Simulation summary

DFT-LDA run on rhombohedral AlInScYO6 [R3] finished: theoretical energy band gap = 3.9 eV
GGA-PBE run on Si2ZrTiO8 [Pmm2] finished: theoretical energy band gap = 3.5 eV
HSE06@PBE run on InAlS3 [R32] finished: theoretical energy band gap = 2.2 eV
HSE06@PBE run on orthorhombic SnAg2BaSe4 [I222] finished: theoretical energy band gap = 0.9 eV; vs observed: band gap = 1.42 eV (orthorhombic)